Calculated properties

GFN1-xTB (tight binding) gives GeSiC in I-4m2 (remark: doubtful: so small a gap may close between the k-points) a calculated band gap of 0.09 eV.
PBEsol+SOC gives LiCrS2 in P-3m1 (constrained to the LiCrSe2 lattice) a calculated band gap of 0.94 eV.
HSE06+D3(BJ) gives C14H16Cl2N2O6 in P-1 (-2.4% biaxial strain in the (100) plane) a calculated band gap of 2.48 eV.
HSE06 hybrid DFT predicts that Pb2MgS3 in Amm2 has a calculated band gap of 1.19 eV.